Simulation summary

Compound & Symmetry & Method & Result \\
\hline
Br8 Ga2 Sn1 & C2/m & HSE06 & calculated band-gap energy 3.37 eV \\
LaCo4Ni & P-6m2 & r²SCAN & magnetic moment per atom 1.09 μ_B/atom \\